DFT results

We ran DFT-LDA on ordered Sn0.5Si0.5O2(010) in Cmmm (t_film = 9.6 Å) and found that its surface formation energy is 1.58 J m-2. We ran DFT (PBE) on the Zn_In defect in InBP2 in R3m (25% Zn substitution) and found that its density of electronic states g(E) within roughly 0.4 eV on either side of the Fermi level is 0.140 states/eV per atom.